DFT results

Within DFT (LDA), a substitutional Si impurity at the Al site in H$_{6}$AlO$_{4}$I (C2/c, No. 15) (site fraction 1/4) (remark: doubtful: it includes the strain energy of another functional's geometry) is found to have an energy of substitution of 3.92 eV.
A substitutional S impurity at the Cl site (2-fold site) in TaOCl$_{2}$Br (C2/m, No. 12) (site fraction 1/12) was studied in HSE06+D3(BJ), where its energy of substitution equals 2.30 eV.
A substitutional Ge impurity at the Al site in B8 AlP (site fraction 1/36) was studied in DFT (LDA) (remark: doubtful: it includes the strain energy of another functional's geometry), where its energy of substitution equals 1.28 eV.
Within r2SCAN+D3(BJ)-ATM, a substitutional O impurity at the N site in LaRh$_{2}$B$_{2}$N (I4/mmm, No. 139) (site fraction 1/5) is found to have an energy of substitution of -1.57 eV.